First-principles data

| compound | symmetry | case | method | remark | result |
|---|---|---|---|---|---|
| free-standing (011) slab of polar orthorhombic (Pca21) HfO$_2$ with 8 cation layers | - | polar axis c, positive face has 1 O swapped out for N and negative face gains an equal number of H⁺ per 37 Å² cell | LDA on r2SCAN+rVV10 geometries | not checked against measurements; rough, as the bare film leaves this phase | E(modified film + released H$_2$O) − E(bare film + consumed NH$_3$), per pair of charges added to the faces 1.888 eV |
| clean Rh(111) | - | C atom (in C4H12N2Si; bonded to 3 H and N; one of 4 alike) of reacted SiH2(NMe2)2 (split into C4H12N2Si (on Rh) and 2 × H (on Rh)), adsorption density 1.01 nm⁻² | PBEsol ΔSCF on r2SCAN+rVV10 geometries | its lab check passed, but had no case like this; other products may be lower; the hole is probably overscreened in this small cell; a charge-transfer final state, so the main line may lie higher | carbon 1s electron binding energy below the Fermi level after calibration against a single experimental peak 286.06 eV |
| loss of Cl⁻ from WOCl$_4$ on gas-phase electron attachment to leave neutral WOCl$_3$ | - | - | PBE0-D3(BJ)//ωB97X-D3(BJ) | not checked against measurements | thermodynamic threshold energy at 0 K -0.58 eV |
| amorphous In-Ga-Zn oxide (In:Ga:Zn = 4:2:3) | - | O atom (bonded to 2 In, 1 Ga and 1 Zn; 3.98 Å from the defect) at an O vacancy holding one H (charge +1; as H on metal; the missing O was bonded to 2 In and 1 Ga; nearest metals Ga at 1.6 Å, In at 2.1 Å, In at 2.9 Å, In at 3.1 Å and Ga at 3.2 Å) | DFT-r2SCAN | such values missed their lab check; a learned potential made the glass | oxygen-17 quadrupolar coupling C_Q 1.93 MHz; quadrupolar asymmetry 0.76 |
| N/CoSi(100) adlayer system with atomic N on the mixed Co/Si termination | - | cell cross-section 1.17 nm^2 | RPBE//rev-vdW-DF2 | not checked against measurements; lies above a mixture of thinner and denser layers in rev-vdW-DF2 | adlayer formation energy per adsorbate at 5.1/nm², with gas-phase N$_2$ as the reference state 0.59 eV |
| amorphous SiO$_2$ surface with OH at an areal density of 4.1 nm⁻² | - | C atom (in a molecule with no bond to the surface; bonded to 3 H and Hf) of intact adsorbed Hf(MeCp)2Me(OMe), adsorption density 0.69 nm⁻² | PBEsol ΔSCF on r2SCAN+rVV10 geometries | its lab check passed, but had no case like this; one small patch, and a learned potential made the glass; the surface is metastable, as it has a lower form | C 1s XPS peak position on a binding-energy scale zeroed at the adsorbate-free surface's vacuum level and calibrated with one measured line 288.65 eV |
| cadmium-doped zinc blende ZnO, 41.7 at.% on the cation sublattice | - | stress-free, Zn$_{28}$Cd$_{20}$O$_{48}$ SQS supercell, one configuration | r2SCAN+rVV10 | - | effective coordination number around Zn 4.0; d$_{mean}$(Zn), bond length 1.973 Å; effective coordination number around Cd 4.0; d$_{mean}$(Cd), bond length 2.180 Å; effective coordination number around O 3.7; d$_{mean}$(O), bond length 2.033 Å |
| splitting of chemisorbed (CH$_3$)$_3$CNH into adsorbed (CH$_3$)$_3$CN and a hydrogen adatom on Si-terminated MoSi$_2$(112) with the tetragonal structure | - | - | r2SCAN+rVV10//rev-vdW-DF2 | the same calculation in rev-vdW-DF2 missed its lab check | activation energy from the adsorbed reactant 1.50 eV |
| M-phase (P21/c) ZrO$_2$ ($\bar{1}$01) film with 8 layers of metal ions and vacuum on both sides | - | per face and per 35 Å² cell: 3 O exchanged, each for 2 F | r2SCAN+rVV10 | not checked against measurements; the k-mesh can miss a band edge | two-surface average ionization energy (IE) 8.44 eV; χ (mean of both faces) 4.14 eV; calculated bandgap energy (counting any surface states) 4.30 eV |
| CsCl-type RhBe | - | - | TASK | not checked against measurements | resistivity–mean free path product, constant-λ approximation 5.54 ×10⁻¹⁶ Ω m² |
| amorphous In-Ga-Zn oxide (In:Ga:Zn = 1:1:4) | - | O atom (bonded to 1 In, 1 Ga and 2 Zn; 3.96 Å from the defect) at interstitial H (charge -1; as a hydroxyl; nearest metals Zn at 2.4 Å, Zn at 2.4 Å, Ga at 3.1 Å, In at 3.4 Å and Ga at 3.4 Å) | HSE06 on r2SCAN geometries | such values missed their lab check; a learned potential made the glass; metals trap two of the electrons, and in HSE06 such forms are almost never as stable as charge +1; the sign means little, as η is near 1 | oxygen-17 quadrupolar coupling C_Q 1.90 MHz |
| amorphous In-Zn oxide (In:Zn = 1:2) | - | In atom (neighbours O at 2.06, 2.08, 2.14, 2.19 and 2.20 Å; nearest metal In at 3.19 Å; 2.48 Å from the defect) at interstitial H (charge 0; as H on metal; nearest metals Zn at 1.7 Å, In at 2.1 Å, In at 2.5 Å, Zn at 2.9 Å and Zn at 3.0 Å) | DFT-r2SCAN | a learned potential made the glass; the structure isn't a minimum in HSE06; this method's Ga and In couplings were 30 to 70% too small in two measured radicals; the isotropic part lacks core polarization; this form is never the stable one in HSE06 | ¹¹⁵In Fermi contact hyperfine coupling -63.9 MHz; ¹¹⁵In hyperfine interaction along the principal axis of weakest coupling -61.7 MHz; ¹¹⁵In hyperfine coupling tensor principal component (intermediate in magnitude) -64.1 MHz; largest-magnitude eigenvalue of the In-115 hyperfine matrix -66.0 MHz |
| bixbyite In2O3 | Ia-3 | S on O's site | DD-RSH-CAM | - | nearest-neighbour distance d$_{NN}$ of S (neighbour: In), charge 0 2.35 Å; off-centre displacement of the S atom at charge 0 0.22 Å |
| InGaZnO$_4$ | P2/m | Sn$_{Ga}$–V$_{Ga}$ center, Ga and Zn ordered in rows, charge -1, spin 1/2, about C1 symmetry, nucleus: Ga with 5 O at 1.85 to 2.21 Å, 1.88 Å from the atom with the most spin | r2SCAN on HSE06 geometries | this charge is never the stable one; the isotropic part lacks core polarization; in a test radical the isotropic part was over 25% off the all-electron value | A$_{iso}$(⁶⁹Ga) -86.7 MHz; ⁶⁹Ga anisotropic hyperfine parameter b (A∥ = a + 2b) -0.93 MHz |
| tetragonal (P42/nmc) ZrO$_2$ co-doped with La on 6.25% and Si on 3.12% of the cation sites, with compensating vacancies on 1.56% of the O sites | - | stress-free, Zr$_{29}$La$_2$SiO$_{63}$ SQS supercell, one configuration | HSE06 on r2SCAN+rVV10 geometries | the same calculation in r2SCAN+rVV10 missed its lab check | total energy relative to the ferroelectric orthorhombic phase (Pca21) -32.3 meV per formula unit |
| gas-phase reaction WOCl4 + NH3 → WOCl3(NH2) + HCl | - | - | PBE0-D3(BJ) | not checked against measurements; the barrier from the reactants' complex may be much higher | ΔH‡ (298 K), one step, relative to separated reactants 54.5 kJ mol⁻¹; entropic term ΔS‡ of the one-step barrier at 298 K and 1 bar, measured from separated reactants -143 J/(mol K) |
| TiSi | Pnma | V$_{Si}$ | RPBE + transition-state theory with r2SCAN vibrations | the same calculation in r2SCAN missed its lab check on diffusion in compounds | log10 of the defect diffusion coefficient along the a axis in cm²/s at 300 °C -23.8 |
| coherent epitaxial Pt film on Au(110) | - | - | DFT-PBEsol | the same calculation in r2SCAN+rVV10 missed its lab check on wetting | per-atom energy of deposited monolayer 1 relative to the unstrained bulk metal (negative if the film wets the substrate) 0.75 eV; first-monolayer wetting energy per unit area relative to the bulk metal (negative = wetting) 1.03 J/m^2; burial energy per atom of the first monolayer, below the substrate's top layer -0.43 eV |
| CoSi$_2$ | Fm$\bar{3}$m | Co$_{Si}$ | r2SCAN + dilute-defect thermodynamics | not checked against measurements | effective energy of formation of the defect at low temperature, stoichiometric crystal 2.22 eV |
| gas-phase ion-pair formation e⁻ + B(SMe)3 → B(SMe)2⁺ + SMe⁻ + e⁻ | - | - | B2GP-PLYP-D3(BJ)//ωB97X-D3(BJ) | not checked against measurements | thermodynamic threshold energy at 0 K 8.78 eV |
| Janus H-MoSTe monolayer (S-Mo-Te, Te facing up) on a single WSe$_2$ layer in AbA CaC registry | - | stacking notation starts at the bottom, capitals mark anions, common in-plane lattice imposed on the layers | optB86b-vdW | not checked against measurements | potential step ΔV (upper minus lower vacuum) 1402.2 mV; ω$_{shear}$ (rigid layers) 15.4 cm⁻¹; rigid-layer LBM frequency 28.0 cm⁻¹ |
| 5-fold site of α-AlF$_3$(01$\bar{1}$2) | - | reaction Al(NMe3)2* + 3 F* → Al vacancy + AlF3(NMe3)2(g) at a top Al atom (originally bonded to 5 F), 1.92 nm^2 surface supercell | RPBE//r2SCAN+rVV10 | not checked against measurements; a state may be metastable | etch product desorption energy 0.95 eV |
| SiMe3(NMe2) adsorbed on bare rutile TiO2(110) | - | molecularly adsorbed at 0.87 per nm² | rev-vdW-DF2//r2SCAN+rVV10 | not checked against measurements; depends on the slab's thickness | adsorption energy (negative if bound) -0.92 eV |
| cleavage of the Ge–O bond by HF in water for the Ge(OGeH$_3$)(OH)$_2$-OGeH$_3$ cluster model of GeO$_2$ | - | plus 3 explicit H2O, etchant conc. 1 M, proceeding associatively | ωB97M-V/SMD//B3LYP-D4 | this method missed its lab check | electronic energy of the post-reaction complex with respect to the separated reactants -46.3 kJ mol⁻¹ |
| the reaction cyclo[C(CH2CH3)CHCH(O)CHCHCH]* + O* → cyclo[C(CHCH3)CHCH(O)CHCHCH]* + OH* on Mo(111) | - | - | r2SCAN+rVV10//rev-vdW-DF2 | not checked against measurements | reaction energy with each species adsorbed separately 0.18 eV |
| amorphous InGaO_x (In/Ga = 1/2) | - | In atom (neighbours O at 2.09, 2.17, 2.17, 2.19 and 2.26 Å; nearest metal Ga at 3.04 Å; 2.43 Å from the defect) at an O vacancy (charge +1; the missing O was bonded to 2 In and 1 Ga; nearest metals Ga at 1.9 Å, In at 2.1 Å, In at 2.4 Å, Ga at 3.0 Å and Ga at 3.4 Å) | DFT-r2SCAN | not checked against measurements; a learned potential made the glass; this method's Ga and In couplings were 30 to 70% too small in two measured radicals; the isotropic part lacks core polarization; this form is never the stable one in HSE06 | ¹¹⁵In Fermi contact hyperfine coupling 57.9 MHz; ¹¹⁵In hyperfine interaction along the principal axis of weakest coupling 55.8 MHz; ¹¹⁵In hyperfine coupling tensor principal component (intermediate in magnitude) 56.8 MHz; largest-magnitude eigenvalue of the In-115 hyperfine matrix 61.1 MHz |
| the aqueous reaction HF + Nb(O)(OH)2(ONb(O)(OH)2) → Nb(O)F(OH)2 + Nb(O)(OH)3 | - | undissociated molecules at 1 mol/L in pure water, no explicit solvent | PBE0-D3(BJ)/SMD//B3LYP-D4 | checked against only a few measurements; the continuum hydrates HF too weakly | Gibbs free energy change for the reaction at 25 °C -27.1 kJ mol⁻¹ |
| amorphous InGaZnO_x (In/Ga/Zn molar ratio 4/1/1) | - | O atom (bonded to 2 Ga and 1 Zn; 2.98 Å from the defect) at an O vacancy (charge 0; the missing O was bonded to 1 In and 2 Ga; nearest metals Ga at 1.4 Å, In at 1.9 Å, Ga at 2.0 Å, In at 3.5 Å and In at 3.6 Å) | LAK on r2SCAN geometries | such values missed their lab check; a learned potential made the glass | oxygen-17 quadrupolar coupling C_Q 4.93 MHz |
| amorphous ZrSiO4 | - | reaction Zr-O + H2O → Zr-OH + H-O of one molecule with one Zr-O bond, at one 2.07 Å bond picked for a low transition state, with the attacked Zr bonded to 5 O, and the leaving O to 3 Zr at angles of 99° and 155° to the bond, with the molecule beside it, before it reacts | r2SCAN+rVV10 | a learned potential made the glass; other bonds change too | atoms-in-molecules (AIM) charge on the Zr undergoing attack 2.66 e; Bader charge of the leaving oxygen -1.32 e; Bader charge on the O atom of the molecule -1.33 e; AIM charge on the hydrogen atom being transferred 0.66 e |
| α-Al$_2$O$_3$ | R$\bar{3}$c | H$_{i}$–H$_{i}$ center, charge -1, spin 1/2, about C1 symmetry, nucleus: O with 4 Al at 1.88 to 1.98 Å and 1 H at 2.01 Å, 2.01 Å from the atom with the most spin | DFT-HSE06 | this charge is never the stable one | atomic p spin population ρ$_p$ (PAW sphere) 0.045 electrons |
| Al-terminated NiAl(100) with an adlayer of NH | - | cell cross-section 1.0 nm^2 | RPBE//rev-vdW-DF2 | not checked against measurements | average formation energy per adsorbate with respect to NH$_3$ and H$_2$ gases, 1.0 adsorbates/nm² -0.52 eV |
| TiN(100) (clean surface) | - | benzotriazole adsorbed, A = 1.16 nm², P = 10 Pa | transition-state theory on optB88-vdW//r2SCAN+rVV10 | not checked against measurements | log₁₀ of the equilibrium fractional surface coverage of the undissociated molecule at 250 °C, reactions excluded -0.2 |